We ran r²SCAN on Y3BiRu4O14 (space group R-3m, #166) and found that its net spin moment is 0.00 Bohr magnetons per atom.
We ran r²SCAN on Y3Mg2Os (space group Cmmm) and found that its net spin moment is 0.00 Bohr magnetons per atom.
When Ti3SnO8 (space group P2/m, #10) is calculated with r²SCAN, the net spin moment is 0.00 Bohr magnetons per atom.
When Zr27VTe26 (space group P-6m2) is calculated with GGA-PBEsol (remark: the magnetic order is undecided), the net spin moment is 0.09 Bohr magnetons per atom.
We ran r²SCAN on MgSi(BO3)2 (space group R-3, #148) and found that its net spin moment is 0.00 Bohr magnetons per atom.
When CaZrBi (space group I4/mmm, #139) is calculated with r2SCAN+rVV10, the net spin moment is 0.00 Bohr magnetons per atom.
When La3PaO7 (space group Cmcm, #63) is calculated with HSE, the net spin moment is 0.00 Bohr magnetons per atom.
When YGaO3 (space group R-3, #148) is calculated with r²SCAN, the net spin moment is 0.00 Bohr magnetons per atom.
We ran r2SCAN+rVV10 on AuIn17Se27 (space group P1, #1) and found that its net spin moment is 0.00 Bohr magnetons per atom.
When MgCu6Al6 (space group Immm, #71) is calculated with r²SCAN, the net spin moment is 0.00 Bohr magnetons per atom.
We ran r²SCAN on Sc8Ti9PtB36 (space group R-3m, #166) and found that its net spin moment is 0.00 Bohr magnetons per atom.
We ran r²SCAN on Ba2MgCu2 (space group Immm, #71) and found that its net spin moment is 0.06 Bohr magnetons per atom.